Simulation summary

Compound  Space group  Case  Theory  Q_Bader(Li), q = +1 [e]
BiSbTe3  P2/m  Li interstitial defect, an ordered alloy  r²SCAN+rVV10  0.89